Computed values

* monoclinic HfO2 in P21/c, F on O's site next to La on Hf's site, charge +1, spin 1/2, on the O site with 3 Hf at a mean 2.08 Å, about C1 symmetry, nucleus: Hf with 7 O at 2.02 to 2.46 Å, 2.04 Å from the atom with the most spin: r2SCAN on HSE06 geometries net spin on the atom (in its Voronoi cell) -0.012 electrons
* 4H-silicon carbide, carbon-chlorine pair (C_Si–Cl_C), 4H polytype, charge 0, spin 1/2, on the hexagonal site of C and the quasi-cubic site of Si, about Cs symmetry, nucleus: C with 4 Si at 1.83 to 1.91 Å, 1.83 Å from the atom with the most spin, mean of 2 alike: r2SCAN on HSE06 geometries net spin on the atom (in its Voronoi cell) 0.030 electrons